Computed values

r2SCAN+rVV10//rev-vdW-DF2 predicts that the reaction Rh(acac)(cod)* → Rh(cyclo[CH2CH2CHCHCH2CHCHCH])(acac)* + H* on Rh(111) precovered with 23.5 B per nm² (1.57 nm² cell, acac: acetylacetonate, cod: 1,5-cyclooctadiene) (remark: the same calculation in rev-vdW-DF2 missed its lab check on clean surfaces' barriers; the surface itself rearranges; an adsorbed state may be short-lived; the layer has a lower arrangement that the search missed; the search may have missed a lower arrangement of the layer; the slab's lower magnetic state isn't used) has a forward activation barrier from the adsorbed reactant of 1.92 eV.